DFT results

Within r2SCAN, substitutional Al on Si sites at the (110) twin boundary of MnP-type NiSi (Si-site substitution, d = 3.3 Å from the GB plane, GB area per solute 0.68 nm²) (remark: not checked against measurements) is found to have a segregation energy E_seg (zero: solute substituting in bulk NiSi, negative: bound) of 0.00 eV.